Compound  Space group  System  Functional  Remark  E_form [eV]
Na1 P1 Rb2  P63/mmc, no. 194  neutral rubidium vacancy (V_Rb), 32-atom cell, from the pure elements  DFT-PBEsol  -  0.88
In1 N3 Sc1 Y1  P2/m, no. 10  neutral yttrium vacancy (V_Y), 24-atom cell, from the pure elements  DFT-r2SCAN  -  9.46
Ca2 Pt1 Sr1 Y1  P4/mmm, no. 123  neutral antisite calcium on the yttrium sublattice (Ca_Y), 30-atom cell, from the pure elements  PET-MAD-S 1.6 (machine-learned potential)  -  -0.14
C2 Nb1 Ta1  P-1, no. 2  neutral niobium vacancy (V_Nb) (site 1 of 2), 32-atom cell, from the pure elements  DFT-HSE06  doubtful: it includes the strain energy of another functional's geometry  4.85